Within LDA, a Cr dopant on a Pt site (CrPt) (next to 2 S and 4 Se) in ordered PtS0.5Se1.5 (Pm, #6) (1/8 substitution) is found to have a density of states within about 0.4 eV of the Fermi energy of 0.228 states/eV per atom, a spin polarisation in the vicinity of the Fermi level of 9.65 %, a total spin magnetic moment of the cell of 2.815 μ_B and a largest single-site spin moment (m_max) of 2.890 μ_B.
The neutral Hf vacancy (VHf) (site 2 of 2) in ordered HfTa0.5Nb0.5N2 (P3m1, #156) (calculated in a cell of 32 atoms) was studied in PBEsol, where its density of states within about 0.4 eV of the Fermi energy equals 0.304 states/eV per atom.